DFT results

the RPA on a reaction (on r2SCAN's orbitals) gives tetragonal InSe [I4/mcm] a ΔE (RPA) for Se(s) loss of 1.06 eV per Se atom.
r2SCAN+U predicts that LiFeGa4O8 [P2/m] has a largest atomic magnetic moment of 3.92 μB, a spontaneous magnetization of 0.00 T and an energy change from FM to the most stable non-FM ordering of -144.4 meV per magnetic atom.
r²SCAN gives orthorhombic NiScSi₃ [Cmmm] a ΔE_f of -0.6 eV/atom.
r2SCAN+rVV10 gives tetragonal Bi₂MgPd [I4/mmm] a mean atomic volume of 24 Å³/atom.
r²SCAN predicts that Zn2TiMoN4 [P3m1] has a magnetic moment of 0.0 μ_B/atom.
r2SCAN+rVV10 predicts that monoclinic Cu₃Sb₄Ti₃ [P2₁/c] (remark: the magnetic order is undecided) has a magnetic moment of 0.0 μ_B/atom.
r²SCAN gives tetragonal CoPd₅Ti₂ [I4/mmm] a largest atomic magnetic moment of 1.64 μB, a spontaneous magnetization of 0.06 T, a magnitude of the spin polarisation P at the Fermi energy of 84 % and an energy change from FM to the most stable non-FM ordering of 31 meV per magnetic atom.
r2SCAN+rVV10 predicts that Co2FeRuS5 [P21] has a calculated energy gap of 0.0 eV.
r²SCAN predicts that orthorhombic Ba₂HfN₅Re [Imma] (remark: the magnetic order is undecided) has a largest atomic magnetic moment of 0.20 μB, a spontaneous magnetization of 0.00 T, a magnitude of the spin polarisation P at the Fermi energy of 0.00 % and an energy change from FM to the most stable non-FM ordering of -1 meV per magnetic atom.
r²SCAN predicts that orthorhombic La₂NiSn₆ [Amm2] has a ΔE_f of -0.6 eV/atom.
r²SCAN predicts that monoclinic Co₂N₅TaZr₂ [C2/m] has a mean atomic volume of 11 Å³/atom.
r²SCAN predicts that tetragonal C₂CoTh₂ [I4/mmm] has an elastic shear modulus of 61 GPa and a Young's modulus of elasticity of 159 GPa.